Calculated properties

Compound	Theory	Remark	Adsorption energy referenced to the isolated gas-phase atom (negative if bound) [eV]
H_1 on clean TaC(100)	RPBE	not checked against measurements	-2.260
Si_1 on clean MgO(100)	r²SCAN+rVV10	not checked against measurements	-2.247